First-principles data

Crystal	Symmetry	Functional	na(589 nm)	n (E ∥ b, λ = 589 nm)	Refractive index along the c axis at 589 nm
Rb3AuBr6	Immm	r2SCAN+rVV10 shifted to the HSE06 gap	1.44	3.43	3.25